r2SCAN predicts that FeCoPd₄Ni₁₀ intermetallic (C2/m) has a magnetic moment per atom of 0.83 μB/atom.

PBEsol gives MnFe₅Al₆ intermetallic (P4/mmm) (+2.25% shear deformation between [110] and [001]) a magnetic moment per atom of 0.45 μB/atom.

PBEsol gives Pt₂Ni intermetallic (Cmcm) (keeping the Ir₂Ni lattice) a magnetic moment per atom of 0.38 μB/atom.

SCAN+rVV10 gives the manganese germanide Mn₂Ge (P6̄2m) a magnetic moment per atom of 2.03 μB/atom.

OFR2 gives BaAg2MnS4 (I222) a magnetic moment per atom of 0.39 μB/atom.

PBEsol predicts that Sn₂Fe₂Ag₄Se₇S (Pm) (at 2 GPa) has a magnetic moment per atom of 0.00 μB/atom.

LDA gives PuSbTe (P4/nmm) a magnetic moment per atom of 1.62 μB/atom.

N12 predicts that FePt₂Cd intermetallic (P4/mmm) has a magnetic moment per atom of 0.85 μB/atom.

r2SCAN gives CdFeRh₄Al₂ intermetallic (P4/mmm) a magnetic moment per atom of 0.57 μB/atom.

r2SCAN gives LiMnBi intermetallic (P4/nmm) a magnetic moment per atom of 0.00 μB/atom.

PBEsol gives SnNi₄SiO₈ (F4̄3m) (tetrahedral spin order) a magnetic moment per atom of 0.00 μB/atom.

PBEsol predicts that the manganese gallium germanide Mn₆GaGe (P4/mmm) has a magnetic moment per atom of 0.25 μB/atom.